According to rev-vdW-DF2, chain-C6 adsorbed on Mo(321) (chain-C6: a chain of bare carbon atoms) has a d(C_ads–Mo_surf), shortest of 2.12 Å and a longest intra-adsorbate C-C bond length of 1.51 Å.

According to transition-state theory on r²SCAN+rVV10, the reaction Hf(NEtMe)4 → C12H31HfN4* + H* (by C-H scission; Hf(NEtMe)4 = tetrakis(ethylmethylamido)hafnium) at a full inhibitor layer of butylphosphonic acid (bound by BuPO3H2 → PC4H10O3* + ½ H2; 5.4 per nm²) on clean (111) surface of copper (at a gas pressure of 10 Pa, in a 1.48 nm² simulation cell) (remark: not checked against measurements; a surface atom is drawn up, over an unknown barrier; from a constrained structure, not a true saddle; the final products' energy is unknown; with estimated vibrations) has a log10 of the net rate per site in s⁻¹ at 150 °C, ignoring competing reactions of -46.0, a log10 of the net rate per site in s⁻¹ at 250 °C, ignoring competing reactions of -38.1 and a log10 of the net rate per site in s⁻¹ at 350 °C, ignoring competing reactions of -32.6.